Computed values

We ran r2SCAN on the Al_Si substitutional defect near the SiO2/Al0.25Ga0.75N interface, polar-face model (Al0.25Ga0.75N(0001) metal face/a-SiO2 interface 1, 1.7 Å into the SiO2, at a site bonded to 4 O) (remark: one site in one model; one charge is only metastable; involves a charge at which the stack's own anions bond to each other; the same calculation in HSE06 missed its lab check) and found that its transition level above valence band of Al0.25Ga0.75N (+1/0) is -0.14 eV.